First-principles data

Formula, System, Functional, Remark, Result
amorphous InZnO_x (In/Zn = 1/5), "Zn atom (bonded to 4 O; 2.41 Å from the defect) at interstitial H (charge -1; as a hydroxyl; nearest metals Zn at 2.4 Å, Zn at 2.4 Å, Zn at 2.5 Å, Zn at 2.6 Å and Zn at 2.6 Å)", r2SCAN meta-GGA, "not checked against measurements; a learned potential made the glass; it may ionize in a larger cell; metals trap two of the electrons, and in HSE06 such forms are almost never as stable as charge +1; includes a lasting rearrangement of the glass; without the cell's charged background, about 0.2 eV higher per unit of positive charge; with the core hole its sign may differ", "Zn 1s BE shift (initial state only) vs. mean Zn BE of the defect-free film 0.07 eV; Zn 1s binding energy shift without final-state effects, relative to the same atom in the absence of the defect 0.18 eV"
amorphous InZnO_x (In/Zn = 1/3), "Zn atom (bonded to 4 O; 2.73 Å from the defect) at an O vacancy holding one H (charge -1; as H on metal; the missing O was bonded to 2 In and 1 Zn; nearest metals Zn at 1.9 Å, In at 2.1 Å, In at 2.2 Å, Zn at 2.6 Å and Zn at 2.9 Å)", r2SCAN meta-GGA, "not checked against measurements; a learned potential made the glass; it may ionize in a larger cell; metals trap two of the electrons, and in HSE06 such forms are almost never as stable as charge +1; without the cell's charged background, about 0.2 eV higher per unit of positive charge; with the core hole its sign may differ", "Zn 1s BE shift (initial state only) vs. mean Zn BE of the defect-free film 0.45 eV; Zn 1s binding energy shift without final-state effects, relative to the same atom in the absence of the defect -0.01 eV"
amorphous phase of In-Ga-Zn-O with 1:3:6 cation stoichiometry, "Zn atom (bonded to 4 O; 3.50 Å from the defect) at an O vacancy (charge +2; the missing O was bonded to 1 Ga and 2 Zn; nearest metals Zn at 2.3 Å, Zn at 2.4 Å, Ga at 2.5 Å, Zn at 2.9 Å and Ga at 3.0 Å)", r2SCAN meta-GGA, "not checked against measurements; a learned potential made the glass; without the cell's charged background, about 0.2 eV higher per unit of positive charge; with the core hole its sign may differ", "Zn 1s BE shift (initial state only) vs. mean Zn BE of the defect-free film 0.12 eV; Zn 1s binding energy shift without final-state effects, relative to the same atom in the absence of the defect 0.08 eV"
amorphous In-Ga-Zn oxide (In:Ga:Zn = 5:1:3), "Zn atom (bonded to 5 O; to 4 O without the defect; 1.55 Å from the defect) at an O vacancy with one H 3.7 Å away (charge +1; as H on metal; the missing O was bonded to 3 In and 1 Zn; the metals nearest to the vacant site are Zn at 1.6 Å, In at 2.1 Å, In at 2.6 Å, Zn at 3.0 Å and In at 3.0 Å)", r2SCAN meta-GGA, "not checked against measurements; a learned potential made the glass; without the cell's charged background, about 0.2 eV higher per unit of positive charge; with the core hole its sign may differ", "Zn 1s BE shift (initial state only) vs. mean Zn BE of the defect-free film -0.32 eV; Zn 1s binding energy shift without final-state effects, relative to the same atom in the absence of the defect -0.19 eV"
amorphous InZnO_x (In/Zn = 1/1), "Zn atom (neighbours O at 1.93, 2.00, 2.01 and 2.05 Å; nearest metal Zn at 3.02 Å), defect-free, melt-quenched sample 6", r2SCAN meta-GGA, not checked against measurements; a learned potential made the glass, Zn 1s BE shift (initial state only) vs. mean Zn BE of the defect-free film 0.25 eV
amorphous In-Ga-Zn oxide (In:Ga:Zn = 1:4:1), "Zn atom (bonded to 4 O; 3.89 Å from the defect) at an O vacancy with one H 3.1 Å away (charge -1; as H on metal; the missing O was bonded to 3 Ga; the metals nearest to the vacant site are Ga at 1.6 Å, Ga at 2.3 Å, Ga at 2.6 Å, Ga at 3.0 Å and Zn at 3.2 Å)", r2SCAN meta-GGA, "not checked against measurements; a learned potential made the glass; it may ionize in a larger cell; metals trap two of the electrons, and in HSE06 such forms are almost never as stable as charge +1; includes a lasting rearrangement of the glass; without the cell's charged background, about 0.2 eV higher per unit of positive charge; with the core hole its sign may differ", "Zn 1s BE shift (initial state only) vs. mean Zn BE of the defect-free film 0.06 eV; Zn 1s binding energy shift without final-state effects, relative to the same atom in the absence of the defect -0.03 eV"
amorphous Ga-Zn oxide (Ga:Zn = 2:1), "Zn atom (bonded to 4 O; 3.82 Å from the defect) at an O vacancy holding one H (charge +1; as H on metal; the missing O was bonded to 2 Ga and 2 Zn; nearest metals Zn at 1.9 Å, Ga at 1.9 Å, Zn at 2.4 Å, Ga at 2.4 Å and Zn at 3.4 Å)", r2SCAN meta-GGA, "not checked against measurements; a learned potential made the glass; without the cell's charged background, about 0.2 eV higher per unit of positive charge; with the core hole its sign may differ", "Zn 1s BE shift (initial state only) vs. mean Zn BE of the defect-free film 0.47 eV; Zn 1s binding energy shift without final-state effects, relative to the same atom in the absence of the defect 0.08 eV"
amorphous phase of In-Ga-Zn-O with 5:1:6 cation stoichiometry, "Zn atom (neighbours O at 1.97, 1.99 and 2.03 Å; H at 1.54 Å; nearest metal Zn at 2.97 Å; 1.54 Å from the defect) at an O vacancy with one H 2.6 Å away (charge -1; as H on metal; the missing O was bonded to 2 In and 2 Zn; the metals nearest to the vacant site are In at 1.6 Å, In at 1.9 Å, Zn at 2.6 Å, Zn at 2.7 Å and Zn at 2.9 Å)", r2SCAN meta-GGA, "not checked against measurements; a learned potential made the glass; it may ionize in a larger cell; metals trap two of the electrons, and in HSE06 such forms are almost never as stable as charge +1; without the cell's charged background, about 0.2 eV higher per unit of positive charge; with the core hole its sign may differ", "Zn 1s BE shift (initial state only) vs. mean Zn BE of the defect-free film 0.47 eV; Zn 1s binding energy shift without final-state effects, relative to the same atom in the absence of the defect 0.25 eV"
amorphous GaZnO_x (Ga/Zn = 1/1), "Zn atom (with a share of the trapped electrons; neighbours O at 1.97, 2.03 and 2.09 Å; nearest metal Ga at 2.43 Å; 1.87 Å from the defect) at an O vacancy with one H 2.8 Å away (charge -1; as H on metal; the missing O was bonded to 2 Ga and 1 Zn; the metals nearest to the vacant site are Ga at 1.5 Å, Zn at 1.9 Å, Ga at 2.1 Å, Zn at 3.3 Å and Ga at 3.4 Å)", r2SCAN meta-GGA, "not checked against measurements; a learned potential made the glass; metals trap two of the electrons; without the cell's charged background, about 0.2 eV higher per unit of positive charge; with the core hole its sign may differ", "Zn 1s BE shift (initial state only) vs. mean Zn BE of the defect-free film 0.53 eV; Zn 1s binding energy shift without final-state effects, relative to the same atom in the absence of the defect 0.44 eV"
amorphous Ga-Zn oxide (Ga:Zn = 1:5), "Zn atom (neighbours O at 1.86, 1.94, 2.19 and 2.26 Å; nearest metal Zn at 2.84 Å; 2.59 Å from the defect) at interstitial H (charge +1; as a hydroxyl; nearest metals Zn at 2.5 Å, Ga at 2.5 Å, Zn at 2.5 Å, Zn at 2.6 Å and Zn at 2.7 Å)", r2SCAN meta-GGA, "not checked against measurements; a learned potential made the glass; without the cell's charged background, about 0.2 eV higher per unit of positive charge; with the core hole its sign may differ", "Zn 1s BE shift (initial state only) vs. mean Zn BE of the defect-free film 0.69 eV; Zn 1s binding energy shift without final-state effects, relative to the same atom in the absence of the defect 0.73 eV"
amorphous phase of In-Ga-Zn-O with 3:1:1 cation stoichiometry, "Zn atom (bonded to 5 O; 2.95 Å from the defect) at interstitial H (charge -1; as a hydroxyl; nearest metals Zn at 2.5 Å, In at 2.6 Å, In at 2.6 Å, Ga at 2.6 Å and In at 2.9 Å)", r2SCAN meta-GGA, "not checked against measurements; a learned potential made the glass; metals trap two of the electrons, and in HSE06 such forms are almost never as stable as charge +1; includes a lasting rearrangement of the glass; without the cell's charged background, about 0.2 eV higher per unit of positive charge; with the core hole its sign may differ", "Zn 1s BE shift (initial state only) vs. mean Zn BE of the defect-free film 0.04 eV; Zn 1s binding energy shift without final-state effects, relative to the same atom in the absence of the defect -0.01 eV"
amorphous GaZnO_x (Ga/Zn = 1/2), "Zn atom (bonded to 4 O; 3.95 Å from the defect) at an O vacancy holding two H (charge +2; as one H on metal and a hydroxyl; the missing O was bonded to 1 Ga and 3 Zn; nearest metals Ga at 1.7 Å, Zn at 2.3 Å, Zn at 2.8 Å, Zn at 3.0 Å and Zn at 3.4 Å)", r2SCAN meta-GGA, "not checked against measurements; a learned potential made the glass; without the cell's charged background, about 0.2 eV higher per unit of positive charge; with the core hole its sign may differ", "Zn 1s BE shift (initial state only) vs. mean Zn BE of the defect-free film 0.48 eV; Zn 1s binding energy shift without final-state effects, relative to the same atom in the absence of the defect 0.01 eV"
amorphous InZnO_x (In/Zn = 5/1), "Zn atom (bonded to 4 O; 2.75 Å from the defect) at an O vacancy holding one H (charge -1; as H on metal; the missing O was bonded to 3 In; nearest metals In at 1.7 Å, In at 2.0 Å, In at 2.3 Å, In at 2.9 Å and Zn at 3.4 Å)", r2SCAN meta-GGA, "not checked against measurements; a learned potential made the glass; the structure isn't a minimum in HSE06; it may ionize in a larger cell; metals trap two of the electrons, and in HSE06 such forms are almost never as stable as charge +1; without the cell's charged background, about 0.2 eV higher per unit of positive charge; with the core hole its sign may differ", "Zn 1s BE shift (initial state only) vs. mean Zn BE of the defect-free film 0.20 eV; Zn 1s binding energy shift without final-state effects, relative to the same atom in the absence of the defect 0.10 eV"
a-InGaZnO4 model prepared by cooling at 270 K/ps, "Zn atom (bonded to 4 O; 3.94 Å from the defect) at an O vacancy with one H 2.3 Å away (charge -1; as H on metal; the missing O was bonded to 2 In and 2 Zn; the metals nearest to the vacant site are Zn at 1.6 Å, In at 1.8 Å, Zn at 1.9 Å, In at 2.3 Å and Ga at 3.4 Å)", r2SCAN meta-GGA, "not checked against measurements; a learned potential made the glass; it may ionize in a larger cell; metals trap two of the electrons, and in HSE06 such forms are almost never as stable as charge +1; without the cell's charged background, about 0.2 eV higher per unit of positive charge; with the core hole its sign may differ", "Zn 1s BE shift (initial state only) vs. mean Zn BE of the defect-free film -0.35 eV; Zn 1s binding energy shift without final-state effects, relative to the same atom in the absence of the defect -0.07 eV"
amorphous phase of In-Ga-Zn-O with 4:1:1 cation stoichiometry, "Zn atom (neighbours O at 1.92, 1.97, 2.02 and 2.03 Å; nearest metal In at 2.91 Å; 1.92 Å from the defect) at an O vacancy (charge +2; the missing O was bonded to 2 In and 1 Zn; nearest metals Zn at 1.9 Å, In at 1.9 Å, In at 2.3 Å, In at 3.1 Å and In at 3.2 Å)", r2SCAN meta-GGA, "not checked against measurements; a learned potential made the glass; without the cell's charged background, about 0.2 eV higher per unit of positive charge; with the core hole its sign may differ", "Zn 1s BE shift (initial state only) vs. mean Zn BE of the defect-free film 0.25 eV; Zn 1s binding energy shift without final-state effects, relative to the same atom in the absence of the defect 0.31 eV"
amorphous phase of In-Ga-Zn-O with 1:1:4 cation stoichiometry, "Zn atom (bonded to 4 O and 1 H; to 4 O without the defect; 1.71 Å from the defect) at an O vacancy with one H 2.9 Å away (charge -1; as H on metal; the missing O was bonded to 4 Zn; the metals nearest to the vacant site are Zn at 1.1 Å, Zn at 1.6 Å, Zn at 2.2 Å, Zn at 3.2 Å and Zn at 3.3 Å)", r2SCAN meta-GGA, "not checked against measurements; a learned potential made the glass; metals trap two of the electrons, and in HSE06 such forms are almost never as stable as charge +1; includes a lasting rearrangement of the glass; without the cell's charged background, about 0.2 eV higher per unit of positive charge; with the core hole its sign may differ", "Zn 1s BE shift (initial state only) vs. mean Zn BE of the defect-free film 0.24 eV; Zn 1s binding energy shift without final-state effects, relative to the same atom in the absence of the defect 0.53 eV"
amorphous In-Ga-Zn oxide (In:Ga:Zn = 1:1:2), "Zn atom (bonded to 3 O and 1 H; to 4 O without the defect; 1.87 Å from the defect) at an O vacancy holding one H (charge +1; as H on metal; the missing O was bonded to 2 Ga and 1 Zn; nearest metals Ga at 1.7 Å, Zn at 2.1 Å, Ga at 2.4 Å, Zn at 3.5 Å and Zn at 3.6 Å)", r2SCAN meta-GGA, "not checked against measurements; a learned potential made the glass; without the cell's charged background, about 0.2 eV higher per unit of positive charge; with the core hole its sign may differ", "Zn 1s BE shift (initial state only) vs. mean Zn BE of the defect-free film 0.89 eV; Zn 1s binding energy shift without final-state effects, relative to the same atom in the absence of the defect 0.84 eV"
amorphous phase of In-Ga-Zn-O with 2:1:3 cation stoichiometry, "Zn atom (bonded to 4 O; to 5 O without the defect; 2.34 Å from the defect) at an O vacancy holding one H (charge +1; as H on metal; the missing O was bonded to 1 Ga and 3 Zn; nearest metals Zn at 1.8 Å, Zn at 2.0 Å, Zn at 2.3 Å, Ga at 2.9 Å and Zn at 3.4 Å)", r2SCAN meta-GGA, "not checked against measurements; a learned potential made the glass; without the cell's charged background, about 0.2 eV higher per unit of positive charge; with the core hole its sign may differ", "Zn 1s BE shift (initial state only) vs. mean Zn BE of the defect-free film 0.21 eV; Zn 1s binding energy shift without final-state effects, relative to the same atom in the absence of the defect 0.45 eV"
amorphous InZnO_x (In/Zn = 1/2), "Zn atom (bonded to 4 O; 3.68 Å from the defect) at an O vacancy (charge 0; the missing O was bonded to 1 In and 3 Zn; nearest metals Zn at 1.5 Å, Zn at 1.7 Å, Zn at 1.8 Å, In at 2.8 Å and In at 2.9 Å)", r2SCAN meta-GGA, not checked against measurements; a learned potential made the glass; with the core hole its sign may differ, "Zn 1s BE shift (initial state only) vs. mean Zn BE of the defect-free film -0.03 eV; Zn 1s binding energy shift without final-state effects, relative to the same atom in the absence of the defect -0.07 eV"
amorphous phase of In-Ga-Zn-O with 1:3:2 cation stoichiometry, "Zn atom (bonded to 5 O; 2.34 Å from the defect) at interstitial H (charge +1; as a hydroxyl; nearest metals Zn at 2.3 Å, In at 2.6 Å, Ga at 2.8 Å, Zn at 2.9 Å and Ga at 2.9 Å)", r2SCAN meta-GGA, "not checked against measurements; a learned potential made the glass; includes a lasting rearrangement of the glass; without the cell's charged background, about 0.2 eV higher per unit of positive charge; with the core hole its sign may differ", "Zn 1s BE shift (initial state only) vs. mean Zn BE of the defect-free film -0.40 eV; Zn 1s binding energy shift without final-state effects, relative to the same atom in the absence of the defect -0.34 eV"
amorphous phase of In-Ga-Zn-O with 2:1:2 cation stoichiometry, "Zn atom (neighbours O at 1.90, 1.96 and 1.97 Å; H at 1.70 Å; nearest metal Zn at 2.66 Å; 1.7 Å from the defect) at an O vacancy with one H 2.3 Å away (charge -1; as H on metal; the missing O was bonded to 2 In and 1 Zn; the metals nearest to the vacant site are In at 1.6 Å, In at 1.8 Å, Zn at 2.3 Å, Zn at 2.8 Å and Zn at 3.3 Å)", r2SCAN meta-GGA, "not checked against measurements; a learned potential made the glass; metals trap two of the electrons, and in HSE06 such forms are almost never as stable as charge +1; without the cell's charged background, about 0.2 eV higher per unit of positive charge; with the core hole its sign may differ", "Zn 1s BE shift (initial state only) vs. mean Zn BE of the defect-free film 0.38 eV; Zn 1s binding energy shift without final-state effects, relative to the same atom in the absence of the defect 0.36 eV"
amorphous In-Zn oxide (In:Zn = 2:1), "Zn atom (bonded to 4 O; 3.70 Å from the defect) at interstitial H (charge -1; as H on metal; nearest metals Zn at 1.7 Å, In at 1.9 Å, In at 2.7 Å, In at 3.1 Å and In at 3.2 Å)", r2SCAN meta-GGA, "not checked against measurements; a learned potential made the glass; usually not the lowest form at this charge; without the cell's charged background, about 0.2 eV higher per unit of positive charge; with the core hole its sign may differ", "Zn 1s BE shift (initial state only) vs. mean Zn BE of the defect-free film -0.10 eV; Zn 1s binding energy shift without final-state effects, relative to the same atom in the absence of the defect 0.09 eV"